DFT results

compound; symmetry; case; method; remark; average lateral strain [%]
D019 Ti3Ga; -; +0.75% [11-20] uniaxial strain; r2SCAN; -; -0.255
Ti2VCN2; P-3m1; +1.6% [0001] uniaxial strain; PBE; doubtful; -0.381
BaPbZr2O6; P4/mmm; -3% uniaxial strain along [110]; PBEsol; -; 0.895
w-boron nitride; -; +0.5% [0001] uniaxial strain; PBEsol; -; -0.028
WMo2N3; P-3m1; -3% uniaxial strain along [1-100]; PBEsol; -; 0.754
InGaAlSb3; P3m1; -1% [1-100] uniaxial strain; PBEsol; -; 0.301
wurtzite gallium nitride; -; -1.2% [1-100] uniaxial strain; PBEsol; -; 0.297
Cu2Sb-type manganese aluminum germanide; -; -2% [001] uniaxial strain; PBEsol; -; 0.543
Ga5P3As2; R3m; -1.5% uniaxial strain along [1-100]; PBE; -; 0.333
Ti2Mo2CN3; P3m1; -1.5% [0001] uniaxial strain; PBE; -; 0.378
CsPbFBr2; P4/mmm; -2.25% [110] uniaxial strain; LDA; -; 0.919
CdZn3S2Se2; P3m1; +2.4% uniaxial strain along [1-100]; PBE; -; -0.677
Li4SrSe2Br2; P4/mmm; +0.75% [110] uniaxial strain; PBE; -; -0.180
stannite Cu2CdSiTe4; -; +1.6% [110] uniaxial strain; PBEsol; doubtful; -0.471
TiMoC2; R-3m; +1.2% [0001] uniaxial strain; r2SCAN; -; -0.273
Sc2GaAlO6; P-6m2; -1.5% uniaxial strain along [1-100]; r2SCAN; -; 0.496